Hf3ZrO8 (I-42m), -1% uniaxial strain along [001]
functional: PBEsol
remark: doubtful
mh* (harmonic average over directions): 1.775 m0

ordered In0.5Ga0.5S, 2D sheet
functional: PBEsol
remark: doubtful
mh* (harmonic average over directions): 4.703 m0

ordered W0.5Mo0.5O3 (Pm)
functional: rev-vdW-DF2
remark: doubtful
mh* (harmonic average over directions): 1.763 m0

AlSb (F-43m), (001) plane strained biaxially by +1%
functional: r2SCAN
mh* (harmonic average over directions): 0.193 m0
strain energy: 1.560 meV/atom
mean in-plane stress σ∥ (positive = tensile): 0.857 GPa
measured: unstrained AlSb (F-43m): hole mass = 0.4 m_e (mean value)